Computed values

Q: What does r²SCAN+rVV10 give for Ba$_3$Ti$_3$O$_6$(BO$_3$)$_2$ (space group P$\bar{6}$2m, No. 189)?
A: The theoretical density is 5.04 g/cm³, the E$_{compound}$ − E$_{competing}$ phases is 22 meV per atom and the cohesive energy is 6.69 eV per atom.

Task: estimate the r2SCAN result for Gd$_3$BiMnTi$_3$O$_{14}$ (space group R$\bar{3}$m, No. 166).
Answer: theoretical density 6.97 g/cm³, E$_{compound}$ − E$_{competing}$ phases 19 meV per atom and cohesive energy 6.35 eV per atom

Task: estimate the r²SCAN+rVV10 result for Ca3SiO4I2 (space group P-1).
Answer: theoretical density 3.88 g/cm³, E$_{compound}$ − E$_{competing}$ phases 18 meV per atom and cohesive energy 5.47 eV per atom

Task: estimate the r2SCAN result for Fe$_9$Te$_8$ (space group Fm$\bar{3}$m, No. 225).
Answer: theoretical density 6.35 g/cm³, E$_{compound}$ − E$_{competing}$ phases 108 meV per atom, cohesive energy 3.56 eV per atom and total DOS at the Fermi energy 0.46 per eV per atom

Task: estimate the r2SCAN result for Pd$_2$Cu$_{11}$Zn$_7$ (space group I4/mmm, No. 139).
Answer: theoretical density 9.10 g/cm³, E$_{compound}$ − E$_{competing}$ phases 15 meV per atom, cohesive energy 3.23 eV per atom and total DOS at the Fermi energy 0.27 per eV per atom

Task: estimate the r2SCAN result for InAlO$_3$ (space group C2/m, No. 12).
Answer: theoretical density 5.35 g/cm³, E$_{compound}$ − E$_{competing}$ phases 37 meV per atom and cohesive energy 5.45 eV per atom

Q: What does r2SCAN give for Tb$_2$BeGe$_2$ (space group P4/mbm, No. 127)?
A: The theoretical density is 7.74 g/cm³, the E$_{compound}$ − E$_{competing}$ phases is 218 meV per atom and the total DOS at the Fermi energy is 0.30 per eV per atom.

Task: estimate the r2SCAN result for CsBaYWO$_6$ (space group F$\bar{4}$3m, No. 216).
Answer: theoretical density 7.04 g/cm³, E$_{compound}$ − E$_{competing}$ phases 71 meV per atom and cohesive energy 6.11 eV per atom